{"formula": "Ga2AlAs2Sb", "sg": "Pmn2_1", "xc": "PBEsol", "formation energy from the elements [eV per atom]": -0.26}
{"formula": "Hg2ZnSeTe2(100) slab", "sg": "Imm2", "case": "6.6-Å-thick slab", "xc": "PBEsol", "specific surface energy [J/m^2]": 0.24}